| compound | space group | theory | harmonic mean of the directional hole effective masses [m₀] |
|---|---|---|---|
| Cd₂Zn₆S₆TeSe | Pm, #6 | DFT-LDA | 0.273 |